{"compound": "TaSb3O7", "space_group": "No. 20", "method": "HSE06", "calculated band gap [eV]": 2.02}
{"compound": "Fe3Se4S2", "space_group": "Pm", "method": "HSE06", "calculated band gap [eV]": 1.53}
{"compound": "Gd3Si2O8Br", "space_group": "Ima2", "method": "HSE06", "calculated band gap [eV]": 5.67}
{"compound": "dolomite-type MgSn(BO3)2", "method": "HSE06", "calculated band gap [eV]": 5.84}